DFT results

MACE-MPA-0 (machine-learned potential) run on hexagonal Mo2 S1 Se2 Te1 (P-6m2), point defect v_Mo× (next to 3 Se and 3 Te), 36-atom cell, from the pure elements (remark: doubtful: it includes the strain energy of another functional's geometry) finished: energy of formation = 2.7 eV
SevenNet-l3i5+D3(BJ) (machine-learned potential) run on trigonal Hf3 S6 Se2 Zr1 (P3m1), point defect v_Hf× (site 2 of 3), 48-atom cell, from the pure elements finished: energy of formation = 7.3 eV
SevenNet-l3i5 (machine-learned potential) run on monoclinic Ge7 S1 Se2 Te4 (Cm), point defect Ge_Se× (3-fold site), 42-atom cell, from the pure elements finished: energy of formation = 1.2 eV
HSE06 hybrid DFT run on hexagonal Mg5 Zn3 (P63/mcm), point defect H_i×, 32-atom cell, from the pure elements (remark: doubtful: it includes the strain energy of another functional's geometry) finished: energy of formation = 0.3 eV
r2SCAN+rVV10 run on rhombohedral As1 Cd1 N1 Th1 (R-3m), point defect v_As×, 32-atom cell, from the pure elements (remark: doubtful) finished: energy of formation = 2.1 eV
PET-MAD-S 1.6 (machine-learned potential) run on trigonal TiAl (titanium monoaluminide) (P3m1), point defect Al_i×, 40-atom cell, Al-rich (remark: doubtful: a label or description may not fit the structure that was computed) finished: energy of formation = 2.5 eV
HSE06 hybrid DFT run on tetragonal In1 Se4 Sn3 (P4/mmm), point defect v_Se× (next to 6 Sn), 32-atom cell, from the pure elements (remark: doubtful: it includes the strain energy of another functional's geometry) finished: energy of formation = 2.1 eV
GGA-PBEsol run on Sr2IrAuIn4 (Amm2), neutral In-on-Au antisite, 32-atom cell, from the pure elements finished: energy of formation = 0.9 eV
r2SCAN meta-GGA run on hexagonal Cu1 Ge1 Sr1 (P-6m2), point defect v_Cu×, 24-atom cell, from the pure elements (remark: doubtful) finished: energy of formation = 0.9 eV
HSE06 hybrid DFT run on tetragonal Ba2 Ge3 Ni1 Pt4 (P-4m2), point defect v_Pt× (site 1 of 3), 30-atom cell, from the pure elements (remark: doubtful: it includes the strain energy of another functional's geometry) finished: energy of formation = 1.7 eV
HSE06 hybrid DFT run on cubic Al1 La3 O1 (Pm-3m), point defect v_Al×, 40-atom cell, from the pure elements (remark: doubtful: it includes the strain energy of another functional's geometry) finished: energy of formation = 3.0 eV
GGA-PBEsol run on orthorhombic Al1 Pd5 Sc2 (Pbam), point defect v_Pd× (next to 2 Al, 6 Pd and 4 Sc), 32-atom cell, from the pure elements finished: energy of formation = 1.7 eV
PBEsol+D3 run on orthorhombic Cu2 Ge1 Se1 Te2 (Cmc21), point defect v_Se×, 36-atom cell, from the pure elements (remark: doubtful: it includes the strain energy of another functional's geometry) finished: energy of formation = 1.6 eV
r2SCAN+rVV10+SOC run on Sc4IrZn3 (P4/mmm), neutral Sc-on-Zn antisite (site 1 of 3), 32-atom cell, from the pure elements finished: energy of formation = 2.0 eV
BEEF-vdW run on tetragonal Ge1 Nb1 O6 Sc1 (P42nm), point defect Ge_Nb×, 36-atom cell, from the pure elements (remark: doubtful: it includes the strain energy of another functional's geometry) finished: energy of formation = 5.5 eV
r2SCAN+rVV10+SOC run on triclinic Ga2 S2 Te2 Zn1 (P1), point defect v_Zn×, 35-atom cell, from the pure elements (remark: doubtful: it includes the strain energy of another functional's geometry) finished: energy of formation = 2.4 eV
r2SCAN meta-GGA run on monoclinic Cd4 Hg1 S3 Te2 (Cm), point defect Hg_Te× (next to 2 Cd and 2 Hg), 30-atom cell, from the pure elements finished: energy of formation = 1.8 eV
GGA-PBEsol run on monoclinic Co2 Sc2 Si1 (C2/m), point defect v_Co×, 35-atom cell, from the pure elements finished: energy of formation = 1.6 eV
vdW-DF3-opt2 run on Mg3Y3Au2Al (P-62m), neutral Mg interstitial, 27-atom cell, from the pure elements (remark: doubtful: it includes the strain energy of another functional's geometry) finished: energy of formation = 2.2 eV
MS-B86bl run on trigonal B1 Ni6 Si2 (P31m), point defect v_Si×, 27-atom cell, from the pure elements (remark: doubtful: it includes the strain energy of another functional's geometry) finished: energy of formation = 3.1 eV
HSE06 hybrid DFT run on monoclinic C2 Hf3 N5 Nb4 (Cm), point defect v_N× (site 3 of 5), 42-atom cell, from the pure elements (remark: doubtful: it includes the strain energy of another functional's geometry) finished: energy of formation = 2.9 eV
HSE06 hybrid DFT run on Sc3RuGa2Al3 (P31m), neutral H interstitial, 27-atom cell, from the pure elements (remark: doubtful: it includes the strain energy of another functional's geometry) finished: energy of formation = -0.4 eV
PET-OMat-S (machine-learned potential) run on tetragonal Ga1 Ni2 Ti2 (P4/mbm), point defect v_Ni×, 30-atom cell, from the pure elements finished: energy of formation = 1.1 eV
r2SCAN meta-GGA run on tetragonal Ba1 La5 S8 (I-4), point defect v_La× (site 1 of 2), 28-atom cell, from the pure elements (remark: doubtful: the cell, or its vacuum, may be too small for this result) finished: energy of formation = 4.5 eV
r2SCAN meta-GGA run on orthorhombic V3O7 (trivanadium heptaoxide) (Pmmn), point defect Va_V× (8-fold site), 40-atom cell, O-rich (remark: doubtful: it includes the strain energy of another functional's geometry) finished: energy of formation = 0.7 eV
HSE06 hybrid DFT run on trigonal Al3 La3 Pd1 Si2 (P31m), point defect Al_Si×, 27-atom cell, from the pure elements (remark: doubtful: it includes the strain energy of another functional's geometry) finished: energy of formation = 0.6 eV
PET-OMat-S (machine-learned potential) run on ScAl2 (Cmmm), neutral H interstitial, 72-atom cell, Al-rich finished: energy of formation = 0.2 eV
HSE06 hybrid DFT run on rhombohedral Al2 Cd1 O6 Sn1 (R3), point defect Cd_Al× (site 1 of 2), 40-atom cell, from the pure elements (remark: doubtful: it includes the strain energy of another functional's geometry) finished: energy of formation = 8.6 eV
GGA-PBEsol run on tetragonal Ba2 Bi2 Sn1 (P4/mbm), point defect v_Sn×, 30-atom cell, from the pure elements finished: energy of formation = 0.6 eV
r2SCAN meta-GGA run on rhombohedral Bi2 Cs5 Cu1 (R-3m), point defect Bi_Cu×, 32-atom cell, from the pure elements finished: energy of formation = 0.3 eV
vdW-DF2 run on tetragonal Li1 Zr3 (I4/mmm), point defect v_Li×, 32-atom cell, Zr-rich (remark: doubtful: it includes the strain energy of another functional's geometry) finished: energy of formation = 1.9 eV
r2SCAN+SOC run on tetragonal Co2 Ru1 Ta1 (I4/mmm), point defect v_Ta×, 32-atom cell, from the pure elements (remark: doubtful: it includes the strain energy of another functional's geometry) finished: energy of formation = 4.5 eV